Simulation summary

Calculations on Ba on Hf's site next to Si on Hf's site in monoclinic HfO2 (P21/c) (in its lowest form at each charge) with DD-r2SCAN (remark: not checked against measurements) yield a trace of the relaxation volume tensor for q = -2, EF at the VBM of 12.7 Å³, a V_rel (q = -2, EF = CBM) of 10.2 Å³, a sensitivity of the defect formation energy to biaxial tensile strain in the (001) plane, charge state -2, electron chemical potential at the VBM of -198 meV/% and a strain derivative of the defect formation energy under uniaxial tension along [100], charge state -2, Fermi level at the VBM of -172 meV/%.
Calculations on amorphous Ni₅₀Zr₅₀ with one Ni atom replaced by Si (averaged over sites) with PBEsol on r2SCAN geometries (remark: not checked against measurements; a learned potential made the glass; only 2 sites gave a value) yield a substitution energy with bulk Si and bulk Ni as reference states of -0.75 eV.
With DFT-HSE06, we obtain for Ga on Si's site in 3C-SiC (F-43m) (3C polytype, charge 0, spin 1/2, about C3v symmetry, nucleus: C with 3 Si at 1.85 to 1.87 Å and 1 Ga at 1.98 Å, 3.29 Å from the atom with the most spin, mean of 3 alike) a ¹³C isotropic hyperfine parameter a_iso of 2.75 MHz, an anisotropic ¹³C HFC A_aniso (A∥ = A_iso + 2A_aniso) of 5.57 MHz, a N↑ − N↓ in the atom's Voronoi cell of 0.050 electrons, a s-orbital spin population in the atom's PAW sphere of 0.001 electrons and a spin-up minus spin-down p occupation in the atom's PAW sphere of 0.030 electrons.
With rev-vdW-DF2, we obtain for MoO₂Br₂ adsorbed on Br-precovered Mo(321) with 6.3 Br atoms per nm² (surface cell area 1.11 nm²) (remark: this method missed its lab check on clean surfaces; the layer rearranges into a higher form than its reference, and a lower one may exist; an adsorbed state may be short-lived; it may split as it lands) a ΔΔE_ads vs. clean surface (positive = weaker binding) of 2.89 eV.
With HSE06 (partly with r2SCAN force constants) + T-matrix and Boltzmann transport, we obtain for the O vacancy in monoclinic ZrO₂ (O_3c site, uncharged defect, N_def = 1×10²⁰ cm⁻³, directional average) (remark: the same calculation in r2SCAN missed its lab check; the change in the bonds probably reaches beyond the atoms calculated; the host's anharmonic force constants fit less well than usual; a lower structure may have been missed; this charge state may not be the stable one) a 300 K lattice thermal conductivity with phonon MFPs boundary-limited to 20 nm of 4.78 W m-1 K-1, a 300 K lattice thermal conductivity with phonon MFPs boundary-limited to 100 nm of 6.83 W m-1 K-1 and a 300 K lattice thermal conductivity with phonon MFPs boundary-limited to 1000 nm of 8.84 W m-1 K-1.
With harmonic transition-state theory on r2SCAN+rVV10//rev-vdW-DF2, we obtain for Ta(CH₃)₃Cl₂* + Si* → Ta(CH₃)₃Cl* + SiCl* at the Si-terminated (10-12) facet of TaSi₂ with 11.8 Si per nm² already preadsorbed (surface cell area 1.53 nm²) (remark: the same calculation in rev-vdW-DF2 missed its lab check on clean surfaces' barriers; the surface itself rearranges; the saddle has no imaginary mode on a rigid slab; the barrier may be too low, as DFT didn't follow the whole path; DFT didn't follow the whole path; may be too fast, as any rise to the separated fragments isn't counted) a log10 of the site-normalized forward rate constant in s⁻¹ at unit coverages, 200 °C of -0.2, a log10 of the site-normalized forward rate constant in s⁻¹ at unit coverages, 300 °C of 1.9 and a log10 of the site-normalized forward rate constant in s⁻¹ at unit coverages, 400 °C of 3.4.
Calculations on an O atom (bonded to 1 In and 2 Ga at 1.85 to 2.16 Å) in a-In–Ga–Zn–O with cation ratio In:Ga:Zn = 3:1:1 (pristine, quenched model 8) with DFT-r2SCAN (remark: such values missed their lab check; a learned potential made the glass) yield a ¹⁷O C_Q of 6.32 MHz and a quadrupole asymmetry parameter η of 0.40.
With RPBE on r2SCAN geometries, we obtain for a Ga_{Zr} center in ZrN (Fm-3m) (remark: not checked against measurements) a heat of solution of gallium (references: bulk Ga and bulk Zr) of 4.36 eV.
Calculations on a hydroxyl's O at an O vacancy holding two H (charge +2) in a-In–Ga–Zn–O with cation ratio In:Ga:Zn = 10:1:1 with HSE06 on r2SCAN geometries (remark: such values missed their lab check; a learned potential made the glass; some sites include a lasting rearrangement of the glass) yield an absolute value of C_Q(¹⁷O), averaged over 7 sites of 5.71 MHz, a smallest absolute ¹⁷O NQCC (C_Q) of 7 oxygen sites of 2.42 MHz, an unsigned ¹⁷O QCC (C_Q), max. over 7 sites of 6.87 MHz and a site-to-site variation in the absolute ¹⁷O quadrupole coupling constant C_Q (1σ, 7 sites) of 1.57 MHz.
Calculations on the recoil ejection of Mg from the surface of clean MgO(100) after replacing O with 2 F at 2.8 nm⁻² (outward normal impulse on an outermost magnesium atom bound to the surface via 4 fluorine neighbors, recoil energy 16.22 eV, one trajectory in a 1.41 nm² simulation cell at 0 K) with r2SCAN molecular dynamics yield a maximum attractive force on the departing Mg atom of 6.67 eV/Å, an outward z-displacement of Mg at max. force of 1.61 Å, an ejection angle from the surface normal as the Mg clears the surface of 0 deg, a kinetic energy of Mg parallel to the surface at the moment of escape of 0.00 eV, a slab kinetic energy as the Mg atom clears the surface of 1.81 eV and a max. displacement in the slab as the Mg gets clear of 0.56 Å.
Calculations on an O atom (bonded to 3 In; 3.83 Å from the defect) at interstitial H (charge -1; as H on metal; nearest metals In at 1.9 Å, In at 2.0 Å, In at 2.9 Å, In at 3.3 Å and In at 3.4 Å) in In₂O₃ in the amorphous phase with HSE06 on r2SCAN geometries (remark: such values missed their lab check; a learned potential made the glass; the structure isn't a minimum in HSE06; usually not the lowest form at this charge) yield a ¹⁷O C_Q of 3.73 MHz.
With PBEsol ΔSCF on r2SCAN+rVV10 geometries, we obtain for an I atom (bonded to In; accepting an H bond from O; one of 3 alike) of intact adsorbed InI3 on (101) face of alpha-cristobalite SiO₂ carrying 4.9 hydroxyls per square nanometre as single silanols (surface coverage 0.61 nm⁻²) (remark: not checked against measurements) an I 3d5/2 BE shift (reference: I attached to In in InI₃ vapor) of -0.82 eV.
Calculations on WF₆ (g) + 3 HCHO (g) = W (s) + 3 CO (g) + 6 HF (g) with rev-vdW-DF2 (remark: this method missed its lab check, putting depositions too far uphill) yield a ΔE_rxn (electronic) of 4.00 eV, a thermodynamic driving force as ΔG of reaction at 200 °C, each gas at 1 bar of 0.49 eV, a thermodynamic driving force as ΔG of reaction at 300 °C, each gas at 1 bar of -0.20 eV and a thermodynamic driving force as ΔG of reaction at 400 °C, each gas at 1 bar of -0.90 eV.
With r2SCAN on PBEsol geometries, we obtain for randomly distributed substitutional Cu on Co sites in CoSi₂ (Fm-3m) (2.9 defects per 100 lattice sites, i.e. 9% of the Co sublattice) an estimated relative weight of Co states in the Fermi-level PDOS of 74 %, an estimated relative weight of Si states in the Fermi-level PDOS of 23 % and an estimated relative weight of Cu states in the Fermi-level PDOS of 3 %.
With harmonic transition-state theory on rev-vdW-DF2, we obtain for the reaction CH3CH2CH2CH2* → CH3CH2CH2CH* + H* on Al/Cu-terminated η2-CuAl(001) (axes b < c < a) (remark: this method missed its lab check on barriers; the barrier may be too low, as DFT didn't follow the whole path) a log10 of the forward rate constant in s⁻¹ at 200 °C of -5.6, a log10 of the forward rate constant in s⁻¹ at 300 °C of -2.4, a log10 of the forward rate constant in s⁻¹ at 400 °C of -0.2 and a log10 of the reverse rate constant in s⁻¹ at 300 °C, per site at unit coverages of 1.6.
Calculations on Zn on Hf's site near the interface of amorphous HfO2 on amorphous InGaZn4O7 (1.7 Å into the amorphous HfO2 from interface 1, at a site bonded to 7 O) with DFT-HSE06 (remark: one site in one model; the glass itself may hold the carrier; includes a wider rearrangement of the stack; this method missed its lab check) yield a thermodynamic charge-state transition energy (-1/-2) measured from the valence band top of amorphous InGaZn₄O₇ of 0.84 eV, an energy from the -1/-2 transition level up to the amorphous InGaZn₄O₇ CBM of 1.64 eV, a thermodynamic charge-state transition energy (-1/-2) measured from the valence band top of amorphous HfO₂ of 0.59 eV and an energy from the -1/-2 transition level up to the amorphous HfO₂ CBM of 4.96 eV.
With DFT-HSE06, we obtain for a Li_{C} center in diamond (C) (charge 0, spin 3/2, about C3v symmetry, nucleus: Li with 4 C at 1.74 to 1.78 Å, part of the defect, 1.74 Å from the atom with the most spin) a d-orbital spin population in the atom's PAW sphere of 0.002 electrons.
Calculations on an O atom (bonded to 1 In and 2 Zn; to 2 In and 2 Zn without the defect; 2.14 Å from the defect) at an O vacancy (charge 0; the missing O was bonded to 1 In and 2 Zn; nearest metals Zn at 1.9 Å, Zn at 2.0 Å, Ga at 2.7 Å, In at 2.7 Å and Zn at 3.5 Å) in a-In–Ga–Zn–O with cation ratio In:Ga:Zn = 1:1:2 with DFT-r2SCAN (remark: not checked against measurements; a learned potential made the glass; with the core hole its sign may differ) yield an initial-state chemical shift of the O 1s binding energy from its mean in the defect-free film of 0.43 eV and an initial-state O 1s core-level binding energy shift relative to the same atom in the defect-free structure of 0.61 eV.
With ωB97M-V/SMD//B3LYP-D4, we obtain for the aqueous WO₂(OH)-OWO₂OH + HF₂⁻ reaction (W–O cleavage, WO₃ cluster model) (pathway with the entering group first bound to the metal, at 1 M etchant with 6 more explicit waters) (remark: this method missed its lab check; includes the metal's uptake of water; the metal may hold too few waters; forms with a further bridge, which can be much lower, were left out) an electronic energy change on forming the reactant complex from the isolated reactants of -157.0 kJ mol⁻¹, a relative electronic energy of TS1 (W–F formation and H transfer, separated reactants set to zero) of -128.2 kJ mol⁻¹, an electronic energy of the first intermediate (bond intact, new non-water ligand on the metal) relative to the separated reactants of -166.9 kJ mol⁻¹, a ΔE(TS2) relative to separated reactants, W-F bond formation with H transfer of -135.2 kJ mol⁻¹, an electronic energy of the second intermediate (bond intact, new non-water ligand on the metal) relative to separated reactants of -191.2 kJ mol⁻¹ and an electronic energy of TS3 (W-O bond cleavage) relative to the separated reactants of -130.7 kJ mol⁻¹.
Calculations on the reaction Ga(NMe2)2* + F* + Ga(NMe2)3(g) → Ga(NMe2)3* + GaF(NMe2)2(g) at a top Ga atom (originally bonded to 6 F) on GaF₃(01-12) (6-fold coordinated site) (2.01 nm² surface cell) with HSE06-D3(BJ)//r2SCAN+rVV10 (remark: not checked against measurements; a state may be metastable) yield a reaction energy of the ligand's uptake of -0.70 eV.
With rev-vdW-DF2//r2SCAN+rVV10, we obtain for the reaction AsH2* + H* → AsH* + H2(g) (elimination from an adsorbed fragment; the group's H leaves with the other site's H) at two bonded surface atoms (Ga-AsH2 and Sb-H) on otherwise clean GaSb(110) surface (1.58 nm² surface cell) (remark: not checked against measurements; the path's product lies well above the lowest) an energy barrier of the reverse surface reaction, from adsorbed products of 0.97 eV.
Calculations on the O atom (of those within 4 Å) whose 1s level changes most at an O vacancy (charge +2) in a-InGaO (In:Ga = 1:2) with LAK with a full core hole on r2SCAN geometries (remark: such values missed their lab check; a learned potential made the glass; some sites include a lasting rearrangement of the glass) yield a site-averaged O K-edge XANES centroid for O coordinated by 3 Ga (8 sites, range 528–548 eV, broadening 1 eV, aligned to the experimental ZnO peak) of 538.85 eV, a centre of gravity of the oxygen K-edge absorption spectrum in the range 528–548 eV (broadened by 1 eV, calibrated to the experimental ZnO peak), mean for the 5 sites with 2 In and 1 Ga nearest neighbours of 538.40 eV, a centre of gravity of the oxygen K-edge absorption spectrum in the range 528–548 eV (broadened by 1 eV, calibrated to the experimental ZnO peak), mean for the 6 sites with 2 In and 2 Ga nearest neighbours of 538.65 eV, a centre of gravity of the oxygen K-edge absorption spectrum in the range 528–548 eV (broadened by 1 eV, calibrated to the experimental ZnO peak), mean for the 16 sites with 1 In and 2 Ga nearest neighbours of 538.56 eV, an E_onset(defect) − E_onset(defect-free) for the O K edge of the same atom, averaged over 37 sites of -0.06 eV and a shift of the O K-edge absorption threshold with respect to the same atom in the absence of the defect, minimum across 37 sites of -1.85 eV.
Calculations on α-In₂Se₃-type GaInS₂Se monolayer, atomic planes S/Ga/Se/In/S from bottom to top (homogeneous switching, fixed lattice constants, start: fourfold cation beneath, sixfold above, s = all-atom path length, polar state with fourfold cation beneath) with r2SCAN+rVV10 (remark: not checked against measurements) yield an energy along the path relative to s = 0, at s = 2.3 Å of 266.3 meV per 5-atom cell, an energy along the path relative to s = 0, at s = 2.65 Å of 353.8 meV per 5-atom cell, an energy along the path relative to s = 0, at s = 2.99 Å of 408.8 meV per 5-atom cell, an energy along the path relative to s = 0, at s = 3.34 Å of 427.2 meV per 5-atom cell, an energy along the path relative to s = 0, at s = 3.67 Å of 427.2 meV per 5-atom cell and an energy along the path relative to s = 0, at s = 4.02 Å of 423.1 meV per 5-atom cell.
Calculations on a Ga atom (with a share of the trapped electrons; neighbours O at 1.89, 1.93 and 1.96 Å; nearest metal Ga at 2.52 Å; 1.64 Å from the defect) at an O vacancy with one H 2.8 Å away (charge -1; as H on metal; the missing O was bonded to 3 Ga; the metals nearest to the vacant site are Ga at 1.5 Å, Ga at 1.6 Å, Ga at 2.5 Å, Zn at 3.3 Å and Zn at 3.7 Å) in a-GaZnO (Ga:Zn = 1:2) with DFT-r2SCAN (remark: not checked against measurements; a learned potential made the glass; metals trap two of the electrons, and in HSE06 such forms are almost never as stable as charge +1; without the cell's charged background, about 0.2 eV higher per unit of positive charge; with the core hole its sign may differ) yield an initial-state chemical shift of the Ga 1s binding energy from its mean in the defect-free film of 0.19 eV and an initial-state Ga 1s core-level binding energy shift relative to the same atom in the defect-free structure of -0.04 eV.